Calculated properties

r2SCAN run on BaPF7 (P-1, #2) finished: hole polaron coupling constant α = 22, Fröhlich α for electrons = 5.8